{"formula": "a-InGaZnO4 at a low density of 4.75 g/cm³", "case": "O atom (bonded to 2 In, 1 Ga and 1 Zn; 2.34 Å from the defect) at an O vacancy (charge +2; the missing O was bonded to 1 In, 1 Ga and 1 Zn; nearest metals Zn at 1.7 Å, In at 2.3 Å, Ga at 2.3 Å, Ga at 3.3 Å and Zn at 3.5 Å)", "xc": "r2SCAN", "remark": "such values missed their lab check; a learned potential made the glass", "quadrupole coupling C_Q of ¹⁷O [MHz]": -4.33, "field-gradient asymmetry η": 0.31}